Computed values

With MACE-MPA-0 (machine-learned potential), we obtain for MoAg in Cmmm, no. 65 (+2% (100) biaxial strain, out-of-plane dimension fixed) (remark: without LO-TO splitting) a maximum zone-center phonon frequency (no LO-TO splitting) of 151 1/cm.